DFT results

ScZrRuIr (F-43m), (110) face, 11.4 Å slab | HSE06 | workfunction 4.1 eV
HfSbTe (C2/m), neutral V<sub>Sb</sub>, 30-atom supercell, elemental reference states | r2SCAN | energy of formation 1.3 eV
Sc4FeCo3 (I4/mmm), (100) surface, 10.8 Å film | HISS | workfunction 4.2 eV
HfTa<sub>3</sub>V<sub>8</sub> (P3m1), Bi<sub>Ta</sub> (next to 4 Ta and 12 V), doped with 16.7% bismuth | HISS | DOS within ~0.4 eV of E<sub>F</sub> 0.637 states/eV per atom
4Hb-TaS<sub>2</sub> (P6<sub>3</sub>/mmc), two-dimensional crystal, layer count 1 | r2SCAN+D3(BJ) | cleaving energy 0.6 J/m²
In<sub>2</sub>Ga<sub>2</sub>Al<sub>3</sub>Sb<sub>7</sub> (P1), As<sub>Sb</sub> (site 3 of 7), substitution level 1/14 | r2SCAN+D4 | substitution energy -0.3 eV
Ti<sub>3</sub>Cr<sub>2</sub>N<sub>5</sub> (Immm), (001) face, 7.3 Å slab | MS-PBEl | DOS within ~0.2 eV of E<sub>F</sub> 0.425 states/eV per atom | spin polarisation near the Fermi level 7.33 % | largest on-site spin moment 2.516 Bohr magnetons
Ba<sub>3</sub>Zn<sub>2</sub>P<sub>4</sub> (C2/m), (010) face, 6.5 Å slab | r2SCAN (remark: doubtful: the cells may differ in a second way, such as a distortion that only some of them made, so their differences needn't come from the stated change) | ionization potential (IP) 2.8 eV
TiWB<sub>2</sub> (Amm2), neutral V<sub>Ti</sub>, periodic cell with 28 atoms | PBEsol | DOS within ~0.4 eV of E<sub>F</sub> 0.304 states/eV per atom
Mo<sub>2</sub>Sn<sub>3</sub>Te<sub>10</sub> (C2/m) | PBEsol | E<sub>f</sub> -0.1 eV per atom
Sb<sub>2</sub>AsS<sub>2</sub> (C2/m), two-dimensional crystal, 2L | SCAN+rVV10 | electron affinity (EA) 3.7 eV
ZrO<sub>2</sub> (P4<sub>2</sub>/nmc) | vdW-DF-cx | calculated maximum bandgap in the neighbourhood of the Fermi energy 3.956 eV | calculated electronic gap between occupied and empty levels 3.956 eV; vs observed: band gap 5.8 eV (tetragonal)
Lu<sub>2</sub>O<sub>2</sub>Se (P6<sub>3</sub>/mmc), neutral O<sub>i</sub>, periodic cell with 30 atoms | HSE06 | calculated maximum bandgap in the neighbourhood of the Fermi energy 2.431 eV | calculated electronic gap between occupied and empty levels 2.431 eV
Pd<sub>4</sub>Cu<sub>5</sub> (I4/mmm), (110) face, 22.6 Å slab | vdW-DF2 (remark: doubtful: it includes the strain energy of another functional's geometry) | specific surface energy 1.2 J/m²
YRh<sub>4</sub>Ga<sub>2</sub>Al (R-3m) | MACE-MPA-0 (machine-learned potential) | elastic constant C<sub>44</sub> 54.84 GPa | VRH Poisson's ratio 0.353 | polycrystalline P-wave velocity 5.017 km/s | transverse sound velocity v<sub>t</sub> of the polycrystalline aggregate 2.394 km/s | Debye characteristic temperature from elastic data 322.6 K
NiBi2O6 (P42/mnm), (001) surface, 14.7 Å film | PBEsol | avg. NN distance r<sub>NN</sub> 1.965 Å | distance between the top and bottom atomic planes of the slab 12.90 Å | closest atom–atom distance 1.815 Å
ordered Hf<sub>0.5</sub>Ti<sub>0.5</sub>Al<sub>2</sub> (F-43m), Pb<sub>Al</sub>, substitution level 1/32 | HSE06 | DOS within ~0.4 eV of E<sub>F</sub> 0.319 states/eV per atom
In2Al4P5Sb (Cm), neutral P-on-Al antisite (site 4 of 4), 36-atom cell | HSE06 | calculated maximum bandgap in the neighbourhood of the Fermi energy 0.706 eV | calculated electronic gap between occupied and empty levels 0.706 eV
Fe<sub>4</sub>CoAl<sub>2</sub> (R-3m) | vdW-DF2 | E<sub>f</sub> -0.3 eV per atom
NbRuIr<sub>2</sub> (P4/mmm), Ni<sub>Ir</sub>, substitution level 1/16 | PBEsol | DOS within ~0.4 eV of E<sub>F</sub> 0.688 states/eV per atom
Sc<sub>4</sub>As<sub>2</sub>PSe (P4/mmm) | HSEsol | volume 19 Å³ per atom
Fr2ScAgCl6 (Fm-3m), (110) surface, 7.3 Å film | HSE06 | calculated E<sub>g</sub> 4.8 eV
NbW3Mo2C3 (P3m1), V substituting for Nb, 1 in 4 | r2SCAN | DOS within ~0.4 eV of E<sub>F</sub> 0.430 states/eV per atom
TiAgIn (C2/m), (100) face, 14.3 Å slab | r2SCAN | magnetic moment 0.4 μB per atom